First-principles data

DFT (r2SCAN) run on Li3RhH4 in Cmcm, Co substituting for Rh, 1 in 8 finished: lattice constant a = 3.725 Å, lattice constant b = 8.869 Å, lattice constant c = 8.763 Å, mean distance from the doped site to its 4 nearest neighbours = 1.555 Å, change in volume per atom = -1.178 %
HSEsol run on NbTi2Ge6(001) surface in C222, No. 21, 13.5-Å-thick slab (remark: doubtful: it includes the strain energy of another functional's geometry) finished: surface energy = 2.0 J/m²
DFT (r2SCAN) run on Zr2Ge(10-10) surface in P-62m, No. 189, 19.2-Å-thick slab finished: surface energy = 2.0 J/m²
hybrid DFT (HSE06) run on orthorhombic V2O5 in Pmmn, No. 59, substitutional Te impurity at the vanadium site (Te_V), sublattice concentration 1/8 (remark: doubtful: it relaxed to a cell whose proportions differ from the given one's by over 8%) finished: substitution energy = 6.7 eV
WC run on AlInPd4La2(10-10) surface in P-3m1, No. 164, 11.7-Å-thick slab (remark: doubtful) finished: density of states within about 0.2 eV of the Fermi level = 0.564 states/eV per atom
hybrid DFT (HSE06) run on Al3Pd2Co in P4/mmm, No. 123 (remark: doubtful: it relaxed to a cell whose proportions differ from the given one's by over 8%) finished: density of states within about 0.4 eV of the Fermi level = 0.230 states/eV per atom, spin polarisation near the Fermi level = -12.44 %, largest spin moment on one atom = 1.556 μB
hybrid DFT (HSE06) run on Pd2V, slab model of the (100) surface, ~12 Å thick, outermost Pd replaced by Pt finished: calculated band gap = 0.0 eV
hybrid DFT (HSE06) run on SnAg4(101) surface in I4/m, No. 87, 3.5-Å-thick slab finished: density of states within about 0.2 eV of the Fermi level = 0.294 states/eV per atom
N12 run on Ti10PtSb5 in I422, neutral Ti-on-Sb antisite (next to 2 Pt and 8 Ti), 32-atom cell finished: density of states within about 0.4 eV of the Fermi level = 1.099 states/eV per atom
DFT (r2SCAN) run on AgYO in P4/nmm, No. 129 finished: lattice constant a = 3.839 Å, lattice constant c = 7.497 Å, density = 6.394 g/cm³, mean distance to the nearest neighbour = 2.433 Å, mean distance from Y to its 4 nearest neighbours = 2.217 Å
DFT (PBEsol) run on RbCdInBr6 in P312 finished: mean electron mass = 0.49 electron masses
DFT (r2SCAN) run on AlAuCa in P4/nmm, No. 129 finished: energy of formation = -0.7 eV per atom
HISS run on In2Ga4Te5Se in Cm finished: calculated band gap = 1.8 eV
PBEsol+DMFT run on ordered NiSi0.875Ge0.125 in R3, No. 146 finished: largest lasting moment of a d shell in the paramagnet = 0.041 μB, largest instantaneous moment of a d shell = 0.966 μB, mass enhancement of the quasiparticles = 1.124
HISS run on SnZn2SiAs4(100) surface in I-42m, No. 121, 8.5-Å-thick slab (remark: doubtful: it includes the strain energy of another functional's geometry) finished: surface energy = 0.9 J/m²
DFT (r2SCAN) run on Hf3Co2Si3 in Cmcm finished: energy of formation = -0.8 eV per atom